Calculated properties

With RPBE, we obtain for the (011) face of NdZn2 (Imma, #74) an adsorption energy of N by RPBE of -0.74 eV.